Computed values

crystal & functional & remark & exchange-mechanism migration barrier of the adatom at the surface [eV] \\
\hline
single Mo adatom on W(110) with 0.25 ML Bi substituted into the top layer & RPBE & not checked against measurements; the adatom is metastable, as it's lower once it enters or rearranges the surface; it may sink or react before it hops; the added element's arrangement is assumed & 0.677 \\